With ωB97M-V/SMD//B3LYP-D4, we obtain for the first intermediate in the aqueous cleavage of the Si-Ge bond of SiH-Ge at a corner of a ten-atom cage cut from silicon and capped with H, as on a (111) face, with Si elsewhere (a cluster model of SiGe) by HF (3 further explicit waters, etchant at 1 mol/L, associative path; at this point: adduct) a Wiberg bond index (WBI) for the Si-Ge bond to the departing group of 0.68, a q_IAO(central Si) of 0.46 e, an IAO-derived partial atomic charge on the Ge being displaced of -0.13 e and a Wiberg bond index of the newly formed Si–F bond of 0.31.
Calculations on the intermediate in the aqueous oxidation of the Si-Ge bond of Si(OH)3-GeH3 (a cluster model of SiGe) by H2O2 with HCl (3 further explicit waters, etchant at 1 mol/L, its parts already together, multistep oxidation; at this point: adduct) with ωB97M-V/SMD//B3LYP-D4 yield a Wiberg bond index (WBI) for the Si-Ge bond to the departing group of 0.87, a q_IAO(central Si) of 1.53 e and an IAO-derived partial atomic charge on the Ge being displaced of 0.14 e.